Computed values

tetragonal SiGe (No. 119) by Tersoff (force field) -> average volume per atom 21.3 Å³ per atom
rhombohedral WS₂ by DFT (LDA) -> G_Hill 54.42 GPa, aggregate Young's modulus Y (VRH) 130.6 GPa, second-order elastic constant C11 270.3 GPa, second-order elastic constant C12 62.13 GPa, second-order elastic constant C13 19.88 GPa [experiment: WS2 (P63/mmc): Young's modulus = 302.4 GPa (monolayer)]
tetragonal Ni₂HgSi (No. 123), under 4 GPa by DFT-PBE -> volume change -2.734 %
trigonal PdReSe₄ (No. 156), under 0.5 GPa by rev-vdW-DF2 -> unit-cell edge length a 3.578 Å, cell length c 11.26 Å, theoretical density 8.090 g/cc, ⟨dNN⟩ 2.525 Å
orthorhombic TaTi₃Si₂Ge₂ (No. 47), +4.5% strain applied along the [010] axis by MACE-MPA-0 (machine-learned potential) -> average volume per atom 16.2 Å³ per atom
monoclinic Pd₃Rh₃SbBi₅ (No. 8), +2.4% uniaxial deformation along [010], cell otherwise fixed by DFT-PBE -> mean density of states in a window of roughly ±0.4 eV centred on EF 0.602 states/eV per atom, E(ε) − E(0) 5.004 meV per atom, axial stress under uniaxial loading (tensile positive) 3.087 GPa
Cr3Si-type V₃Au by PET-OMat-S (machine-learned potential) -> ΔEf -0.06 eV atom⁻¹
hexagonal PbCdSSe (No. 187) by PET-OMAD-S (machine-learned potential) (remark: doubtful: it includes the strain energy of another functional's geometry) -> ΔEf -0.32 eV atom⁻¹